Calculated properties

formula  space group  method  formation energy [eV atom⁻¹]
Ga2SSe2  C2/m  r2SCAN meta-GGA  -0.56